First-principles data

V_N near the Si3N4/Al0.25Ga0.75N interface on the polar faces of Al0.25Ga0.75N, 1.2 Å into the amorphous Si3N4 from interface 1, the metal face, (0001), of Al0.25Ga0.75N against Si3N4, at a site bonded to 1 Ga + 2 Si / HSE06 (remark: one site in one model) / total spin moment in charge state +3: 0.00 Bohr magnetons / min. Si-Ga distance across vacancy (charge state +3): 3.68 Å
lone Mo adatom at a square-microfaceted A step on Co(0001) / transition-state theory on RPBE (remark: the same calculation in r2SCAN+rVV10 missed its lab check on barriers; functionals disagree on its spin) / on-terrace surface-diffusion hopping rate per path at 25 °C: 2.9e+07 s⁻¹ / on-terrace surface-diffusion hopping rate per path at 100 °C: 3e+08 s⁻¹ / on-terrace surface-diffusion hopping rate per path at 250 °C: 4.2e+09 s⁻¹ / on-terrace surface-diffusion hopping rate per path at 400 °C: 1.9e+10 s⁻¹